Computed values

When Ta4CP2N (P-3m1) (on the lattice of V4CP2N) is calculated with DFT (PBEsol), the average DOS within approximately ±0.2 eV of the Fermi level is 0.344 states/eV per atom.